compound, symmetry, case, functional, n(589 nm) with SOC (for ħω < direct E_g), "Δn at 589 nm (with SOC, for hν < direct E_g)"
HfW3Cl10, No. 12, "gap: G0W0, wavelength: 589, thickness: 500", "r2SCAN with spin-orbit coupling, by independent particles and with the shift to G0W0's gap, at 589 nm", 2.08, 0.014